* CsInBiSb [Cmme]: r²SCAN+rVV10 ΔH_f -0.38 eV per atom
* YSbF8 [C2/c]: GGA-PBE ΔH_f -2.96 eV per atom